[r2SCAN molecular dynamics] cubic gallium phosphide in F-43m, lattice P atom given an initial recoil energy, 4-fold coordinated by Ga, 144 atoms in the cell, 0 K, knock-on direction ≈3° from [100] and 52° from an outward bond vector, Ga atom 4.2 Å ahead and 1.8 Å off that line: peak kinetic energy of the most energetic secondary recoil for a primary recoil of 6.91 eV = 0.8 eV, peak kinetic energy of the most energetic secondary recoil for a primary recoil of 9.95 eV = 1.9 eV, peak kinetic energy of the most energetic secondary recoil for a primary recoil of 11.9 eV = 2.4 eV, peak kinetic energy of the most energetic secondary recoil for a primary recoil of 13.1 eV = 0.8 eV, peak kinetic energy of the most energetic secondary recoil for a primary recoil of 14.3 eV = 0.8 eV
[r2SCAN molecular dynamics] cubic boron nitride in F-43m, lattice B atom given an initial recoil energy, struck atom coordinated to 4 N, 184 atoms per cell, 0 K, momentum transfer along [0.27 -0.77 1], 48° off the direction to a bonded atom, B lying 2.5 Å downrange at a lateral offset of 0.6 Å: peak kinetic energy of the most energetic secondary recoil for a primary recoil of 74 eV = 14.3 eV, peak kinetic energy of the most energetic secondary recoil for a primary recoil of 88.7 eV = 22.6 eV, peak kinetic energy of the most energetic secondary recoil for a primary recoil of 106 eV = 24.2 eV, peak kinetic energy of the most energetic secondary recoil for a primary recoil of 117 eV = 20.6 eV, peak kinetic energy of the most energetic secondary recoil for a primary recoil of 128 eV = 20.1 eV
[r2SCAN molecular dynamics] SiO2, recoiling Si atom, α-quartz structure, bonded to 4 O, 180-atom cell at 0 K, kicked along [-0.41 0.18 0.24 -1], 51° from pointing at a bonded neighbour, on a line that passes 1.2 Å from the O atom 1.1 Å ahead: peak kinetic energy of the most energetic secondary recoil for a primary recoil of 32.6 eV = 2.3 eV, peak kinetic energy of the most energetic secondary recoil for a primary recoil of 35.7 eV = 2.1 eV, peak kinetic energy of the most energetic secondary recoil for a primary recoil of 39.1 eV = 2.1 eV, peak kinetic energy of the most energetic secondary recoil for a primary recoil of 42.8 eV = 2.2 eV
[r2SCAN molecular dynamics] InGaZnO4, recoiling O atom, layered, Ga/Zn-ordered structure, axes b < a < c, bonded to 3 In and 1 Zn, 182-atom cell at 0 K, kicked along [-0.74 1 -0.52], 51° from pointing at a bonded neighbour, on a line that passes 0.7 Å from the Ga atom 3.8 Å ahead (remark: may be off, as a trajectory didn't conserve energy well): peak kinetic energy of the most energetic secondary recoil for a primary recoil of 17.2 eV = 1.1 eV
[r2SCAN molecular dynamics] GaN in P63mc, recoiling N atom, wurtzite structure, bonded to 4 Ga, 192-atom cell at 0 K, kicked along [0.11 0.08 -0.19 -1], 10° from pointing at a bonded neighbour, on a line that passes 0.3 Å from the Ga atom 1.9 Å ahead: peak kinetic energy of the most energetic secondary recoil for a primary recoil of 32.6 eV = 12.4 eV, peak kinetic energy of the most energetic secondary recoil for a primary recoil of 35.7 eV = 13.6 eV
[r2SCAN molecular dynamics] Sb2Te3, recoiling Te atom, tetradymite structure, bonded to 3 Sb, 140-atom cell at 0 K, at r2SCAN+rVV10's lattice, kicked along [0.09 0.91 -1 0.08], 16° from pointing at a bonded neighbour, on a line that passes 0.8 Å from the Sb atom 2.9 Å ahead: peak kinetic energy of the most energetic secondary recoil for a primary recoil of 6.91 eV = 3.6 eV, peak kinetic energy of the most energetic secondary recoil for a primary recoil of 11.9 eV = 6.6 eV, peak kinetic energy of the most energetic secondary recoil for a primary recoil of 14.3 eV = 8.1 eV, peak kinetic energy of the most energetic secondary recoil for a primary recoil of 15.7 eV = 8.9 eV, peak kinetic energy of the most energetic secondary recoil for a primary recoil of 17.2 eV = 9.9 eV
[r2SCAN molecular dynamics] aluminum fluoride, lattice Al atom given an initial recoil energy, 176-atom α-AlF3 supercell at 0 K, 6-fold F-coordinated recoil atom, v ∥ [-0.28 1 -0.72 -0.28], 24° to the nearest bond, b = 0.8 Å for the F atom 1.6 Å ahead: peak kinetic energy of the most energetic secondary recoil for a primary recoil of 11.9 eV = 4.1 eV, peak kinetic energy of the most energetic secondary recoil for a primary recoil of 17.2 eV = 6.0 eV, peak kinetic energy of the most energetic secondary recoil for a primary recoil of 20.6 eV = 7.1 eV, peak kinetic energy of the most energetic secondary recoil for a primary recoil of 24.8 eV = 8.6 eV, peak kinetic energy of the most energetic secondary recoil for a primary recoil of 29.7 eV = 10.0 eV, peak kinetic energy of the most energetic secondary recoil for a primary recoil of 35.7 eV = 11.9 eV
[r2SCAN molecular dynamics] tungsten diselenide, lattice Se atom given an initial recoil energy, 2H structure, 3-fold W coordination, 150 atoms per simulation cell, 0 K, r2SCAN+rVV10 lattice, initial velocity ≈3° from [10-10] and 65° from one of the atom's outgoing bond vectors, along a line missing the W 3.9 Å ahead by 1.5 Å: peak kinetic energy of the most energetic secondary recoil for a primary recoil of 6.91 eV = 1.2 eV, peak kinetic energy of the most energetic secondary recoil for a primary recoil of 9.95 eV = 1.2 eV, peak kinetic energy of the most energetic secondary recoil for a primary recoil of 11.9 eV = 1.3 eV, peak kinetic energy of the most energetic secondary recoil for a primary recoil of 14.3 eV = 2.5 eV, peak kinetic energy of the most energetic secondary recoil for a primary recoil of 17.2 eV = 2.6 eV, peak kinetic energy of the most energetic secondary recoil for a primary recoil of 20.6 eV = 3.5 eV